Task: estimate the r²SCAN on HSE06 geometries result for an In–Li defect pair (In_Ga–Li_Ga) in wurtzite gallium nitride (space group P6_3mc, #186) (charge 0, spin 1, about C1 symmetry, nucleus: Ga with 4 N at 1.93 to 1.95 Å, 3.32 Å from the atom with the most spin).
Answer: ⁶⁹Ga quadrupolar coupling constant C_Q 11.6 MHz and net spin within the atom's Voronoi cell -0.006 electrons